{"formula": "NaMg5Nb5O17(SO4)", "sg": "P1", "xc": "r2SCANh", "net magnetic moment μ [Bohr magnetons per atom]": 0.00}